[r2SCAN+rVV10] densified a-SiO2, one triplet O2 molecule, at the critical doorway of a single cell, a ring made of 8 Si and 8 O, centred 1.65 Å from the nearest atom in the unperturbed glass structure, O–O closest approach of 2.43 Å (remark: the glass is a bond-switching model; the search can miss sites where the gas takes an electron or reacts): length of the jump through the saddle point = 8.7 angstrom, max net atomic shift over the hop (glass atoms only) = 0.3 angstrom, ETS − E(shallower site) for that single hop at coarser settings = 1.16 eV, single-jump Ea from the more stable side (coarser settings) = 1.51 eV